Calculated properties

SiSn (space group No. 8), +2% biaxial strain in the (001) plane, other dimensions held; GFN1-xTB (tight binding); strain energy: 9.846 meV atom⁻¹; average in-plane normal stress (+ tensile, − compressive): 2.670 GPa
WS2 (tungsten(IV) sulfide), 2D sheet, +2.4% biaxial strain in its plane; DFT (PBE); strain energy: 17.61 meV atom⁻¹; mean normal membrane stress (tension positive): 3.802 N/m
LiBiO2 (space group No. 99), +4.5% biaxial strain in the (100) plane, other dimensions held; PBE+D3(BJ); strain energy: 13.27 meV atom⁻¹; average in-plane normal stress (+ tensile, − compressive): 3.433 GPa
SrPbTi2O6 (space group P4/mmm), +1% biaxial strain in the (001) plane; r²SCAN+rVV10; strain energy: 2.602 meV atom⁻¹; average in-plane normal stress (+ tensile, − compressive): 3.720 GPa
MgZnO2 (space group R3m), +1.5% biaxial strain in the (0001) plane, other dimensions held; MACE-MPA-0 (machine-learned potential); strain energy: 4.901 meV atom⁻¹; average in-plane normal stress (+ tensile, − compressive): 4.086 GPa
KBiTe2 (space group No. 166), +1.6% biaxial strain in the (0001) plane; SevenNet-l3i5 (machine-learned potential); strain energy: 2.620 meV atom⁻¹; average in-plane normal stress (+ tensile, − compressive): 0.684 GPa
TiSTe, 2D sheet, +3% uniaxial strain along a shortest lattice vector; DFT (r2SCAN); strain energy: 6.189 meV atom⁻¹; in-plane uniaxial stress (+ tensile, − compressive): 1.758 N/m
TaMoSeTe3, sheet, +1% uniaxial strain in its plane, at right angles to a shortest lattice vector; MACE-MPA-0 (machine-learned potential); strain energy: 0.660 meV atom⁻¹; in-plane uniaxial stress (+ tensile, − compressive): 0.570 N/m
CaTiSiO5 (space group C2/c), +4.5% biaxial strain in the (100) plane, other dimensions held; DFT (LDA); strain energy: 50.14 meV atom⁻¹; average in-plane normal stress (+ tensile, − compressive): 14.51 GPa
CdInAlO4 (space group No. 74), +1.12% shear strain between [001] and [100]; SevenNet-l3i5 (machine-learned potential); strain energy: 0.375 meV atom⁻¹; shear stress: 0.855 GPa
Ge3Si5 (space group Amm2), -2% biaxial strain in the (100) plane; SevenNet-0 (machine-learned potential); strain energy: 7.816 meV atom⁻¹; average in-plane normal stress (+ tensile, − compressive): -2.960 GPa
ZrCl4 (space group P2/c), -3.6% biaxial strain in the (001) plane, other dimensions held; PET-OMat-S+D3(BJ) (machine-learned potential); strain energy: 6.804 meV atom⁻¹; average in-plane normal stress (+ tensile, − compressive): -1.280 GPa
Sr2HfSnO6 (space group No. 87), -1% uniaxial strain along [110]; DFT (PBE); strain energy: 1.140 meV atom⁻¹; uniaxial stress (tension positive): -2.356 GPa
Bi2Te (space group No. 164), +1.5% biaxial strain in the (0001) plane, other dimensions held; GFN1-xTB (tight binding); strain energy: 7.135 meV atom⁻¹; average in-plane normal stress (+ tensile, − compressive): 2.166 GPa
alpha-quartz silicon(IV) oxide, -1% biaxial strain in the (0001) plane; revPBE; strain energy: 0.573 meV atom⁻¹; average in-plane normal stress (+ tensile, − compressive): -0.732 GPa
Ag2In (space group No. 25), +2.4% biaxial strain in the (100) plane, other dimensions held; PET-OMAD-S (machine-learned potential); strain energy: 10.07 meV atom⁻¹; average in-plane normal stress (+ tensile, − compressive): 3.292 GPa
TiSiC2 (space group No. 186), +3% biaxial strain in the (0001) plane, other dimensions held; DFT (PBE); strain energy: 26.84 meV atom⁻¹; average in-plane normal stress (+ tensile, − compressive): 11.68 GPa
SnGeO4 (space group Cmmm), +3% uniaxial strain along [100]; DFT (LDA); strain energy: 10.37 meV atom⁻¹; uniaxial stress (tension positive): 10.36 GPa
InAlN2 (space group No. 156), +3% uniaxial strain along [0001]; DFT (PBE); strain energy: 9.948 meV atom⁻¹; uniaxial stress (tension positive): 8.288 GPa
Zn2SeS (space group No. 115), +2% biaxial strain in the (001) plane, other dimensions held; DFT (PBEsol); strain energy: 6.971 meV atom⁻¹; average in-plane normal stress (+ tensile, − compressive): 2.840 GPa
AgPd6AuSn4 (space group C2/m), +2% biaxial strain in the (001) plane; PET-OMAD-S (machine-learned potential); strain energy: 3.130 meV atom⁻¹; average in-plane normal stress (+ tensile, − compressive): 1.527 GPa
Ag2CuSn (space group No. 25), +1.6% biaxial strain in the (001) plane; DFT (PBEsol) (remark: doubtful); strain energy: 2.882 meV atom⁻¹
La2FeAlO6 (space group I4/m), +3% biaxial strain in the (110) plane, other dimensions held; MACE-MPA-0 (machine-learned potential); strain energy: 24.95 meV atom⁻¹; average in-plane normal stress (+ tensile, − compressive): 10.77 GPa
Ti4GeSi7 (space group C2), +1% uniaxial strain along [001]; DFT (r2SCAN); strain energy: 1.064 meV atom⁻¹; uniaxial stress (tension positive): 2.701 GPa